DFT results

Calculations on an O-vacancy center (2 adjacent O exchanged for 2 N) near the interface in model 2 of the all-amorphous SiO2-on-InGaZnO4 heterostructure (2.3 angstroms inside the InGaZnO4 (amorphous) from interface 1) with HISS (remark: one site in one model; the glass itself may hold the carrier; a nearby site is lower; a lower state of another sort isn't counted; the defect moves or rebonds away from this site; includes a wider rearrangement of the stack; an unsure charge correction; its depth differs with its charge; the same calculation in HSE06 missed its lab check) yield a Fermi level above the amorphous InGaZnO4 VBM at which charge states +4 and 0 have equal formation energy of 2.68 eV.

Calculations on defect complex of an oxygen vacancy and an added nitrogen atom near the a-Al2O3/a-InGaZnO4 heterointerface (5.1 angstroms inside the Al2O3 (amorphous) from interface 1) with HISS (remark: one site in one model; the same calculation in HSE06 missed its lab check) yield a Fermi level above the amorphous InGaZnO4 VBM at which charge states +1 and 0 have equal formation energy of 2.10 eV and a Fermi level above the amorphous InGaZnO4 VBM at which charge states 0 and -1 have equal formation energy of 2.81 eV.